The (10-1) surface of LuTa3O9 (space group P21/m) (ending in 2 O over Lu and O, from the bulk band edges) was studied in HSE06, where its IP equals 7.24 eV.
Within HSE06, a (001) slab of NbBi3O7 (space group P-1) (top layer half a layer of Bi, then O, from the bulk band edges) is found to have an IP of 7.20 eV.